Simulation summary

| formula | space group | system | method | remark | result |
|---|---|---|---|---|---|
| 2H-tungsten disulfide | P6_3/mmc, hexagonal | carbon atom occupying a sulfur lattice site (C_S), 2H polytype, at the measured lattice, charge -2, atom: S with 3 W at 2.42 to 2.43 Å and 1 C at 2.80 Å, 2.8 Å from the defect | r2SCAN ΔSCF | such values missed their lab check, which had only other elements | S 2p core-level shift relative to the perfect crystal -1.25 eV; initial-state contribution to the S 2p core-level shift relative to the perfect crystal -1.17 eV; final-state relaxation contribution to the S 2p BE shift from the perfect-lattice value -0.08 eV |
| otherwise H-covered Si(001) with a (2×1) reconstruction | - | reaction Ge2H6(g) → GeH3* + GeH3* (dissociative adsorption) at neighbouring atoms of two dimers in one row (bare Si and bare Si), periodic surface cell, 2.36 nm² | transition-state theory on RPBE//r2SCAN+rVV10 | r2SCAN+rVV10 missed its lab check on barriers; a lower path may exist | log10(rate/s⁻¹) per free site from the gas at 1 Torr, 400 °C -4.6; log10(rate/s⁻¹) per free site from the gas at 1 Torr, 600 °C -3.2; log10(rate/s⁻¹) per free site from the gas at 1 Torr, 800 °C -2.2; log10(rate/s⁻¹) per free site from the gas at 1 Torr, 1000 °C -1.6 |
| amorphous form of InGaZnO4 | - | O atom (neighbours Ga at 1.93 Å (which has 4 O), Zn at 1.96 Å (3 O), In at 2.13 Å (5 O), In at 2.48 Å (5 O); 2.03 Å from the defect) at an O vacancy (charge +2; the missing O was bonded to 2 In and 1 Zn; nearest metals In at 1.9 Å, In at 2.3 Å, Zn at 2.4 Å, Ga at 3.4 Å and Ga at 3.5 Å) | DFT (r2SCAN) | such values missed their lab check; a learned potential made the glass; includes a lasting rearrangement of the glass | ¹⁷O C_Q -0.98 MHz; asymmetry parameter η of the electric field gradient tensor 0.35 |
| Ru(0001)-p(2×2)-O (θ = 1/4, hcp sites) | - | Cl atom (in Cl3OW; bonded to W) of reacted WOCl4 (split into Cl3OW (on O and Ru) and Cl (on Ru)), adsorbed at an areal density of 0.99/nm² | PBEsol ΔSCF on r2SCAN+rVV10 geometries | its lab check passed, but had no case like this; other products may be lower | Cl 2p3/2 XPS peak position on a Fermi-referenced binding-energy scale calibrated with one measured line 197.99 eV |